Simulation summary

Crystal; Case; Theory; Result
GaN; As-on-N substitution (AsN), charge +1, spin 1/2, about C1 symmetry, nucleus: Ga with 3 N at 1.90 to 1.91 Å and 1 As at 2.36 Å, 2.36 Å from the atom with the most spin; HSE06; "quadrupole coupling eQVzz/h of ⁶⁹Ga 49.3 MHz; field-gradient asymmetry η 0.14; net spin on the atom (in its Voronoi cell) 0.074 electrons; net s spin on the atom (in its PAW sphere) -0.004 electrons; net p spin on the atom (in its PAW sphere) 0.041 electrons; net d spin on the atom (in its PAW sphere) 0.020 electrons"
β-Ga2O3; Ti–vacancy complex (TiGa–VGa), charge 0, spin 1, on the Ga site with 4 O at a mean 1.84 Å and the Ga site with 4 O at a mean 1.84 Å, about C2h symmetry, nucleus: Ga with 4 O at 1.83 to 1.86 Å, 4.28 Å from the atom with the most spin, mean of 2 alike; DD-PBE0 on HSE06 geometries; "quadrupole coupling eQVzz/h of ⁶⁹Ga 15.4 MHz; net spin on the atom (in its Voronoi cell) 0.000 electrons"